First-principles data

Compound	Space group	Functional	Remark	Result
Co<sub>3</sub>Fe<sub>5</sub>	C2	r²SCAN	-	net magnetization 2.42 μ_B/atom
Ag<sub>2</sub>AuIn	I4/mmm	r²SCAN	-	average volume of silver atoms by Bader partitioning 17.5 Å^3; average volume of gold atoms by Bader partitioning 21.4 Å^3; average volume of indium atoms by Bader partitioning 17.1 Å^3
F<sub>6</sub>LiNiSc	P4<sub>2</sub>nm	r2SCAN+U	-	volume per atom 11.4 A^3/atom
CoPuF5	C2/c	r2SCAN+U	-	volume per atom 15.9 A^3/atom
Cl<sub>8</sub>LaNaPb<sub>2</sub>	P2/m	r2SCAN+rVV10 shifted to the HSE06 gap	-	lowest photon energy with direct absorption coefficient α<sub>dir</sub> ≥ 1 μm⁻¹ 4.78 eV; theoretical absorption onset relative to the band gap 0.21 eV; lowest photon energy with direct absorption coefficient α<sub>dir</sub> ≥ 10 μm⁻¹ 5.03 eV; absorption coefficient at 589 nm from direct transitions 0.00 per μm; ideal solar cell efficiency η (thickness L = 0.5 μm, direct absorption) 0.0 %
At<sub>3</sub>Ba<sub>6</sub>PS<sub>2</sub>	C2/m	r2SCAN+rVV10	-	average volume of barium atoms by Bader partitioning 30.3 Å^3; average volume of phosphorus atoms by Bader partitioning 43.1 Å^3; average volume of sulfur atoms by Bader partitioning 37.5 Å^3; average volume of astatine atoms by Bader partitioning 55.0 Å^3
LaAg5Te4	Immm	r2SCAN+rVV10	-	electric field gradient V<sub>zz</sub> at La 2.41 ×10²¹ V/m²; lanthanum electric field gradient (EFG) asymmetry parameter 0.69; abs(C<sub>Q</sub>) for La 12.0 MHz; highest nuclear quadrupole resonance frequency of lanthanum 2.45 MHz
Al<sub>2</sub>Pd<sub>8</sub>Ti	C2/m	r²SCAN	-	density of states at the Fermi level 0.49 per eV per atom
Cl<sub>5</sub>K<sub>2</sub>RbTl<sub>2</sub>	Immm	r2SCAN+rVV10	-	a-axis electron effective mass 0.50 m0; m<sub>e</sub>*[010] 1.6 m0
Al<sub>4</sub>AuGa<sub>3</sub>Sr<sub>2</sub>	P-4m2	r²SCAN	-	average volume of strontium atoms by Bader partitioning 19.1 Å^3; average volume of gold atoms by Bader partitioning 31.6 Å^3; average volume of gallium atoms by Bader partitioning 28.9 Å^3; average volume of aluminum atoms by Bader partitioning 13.5 Å^3
Ga<sub>4</sub>Zn<sub>2</sub>Zr<sub>3</sub>	C2/m	r²SCAN	-	volume per atom 17.2 A^3/atom
DyTaO4	C2/c	HSE06	4f levels left out	theoretical E<sub>g</sub> (direct) 5.91 eV; theoretical band gap in the presence of spin-orbit coupling 5.70 eV; theoretical E<sub>g</sub>^dir (with SOC) 5.87 eV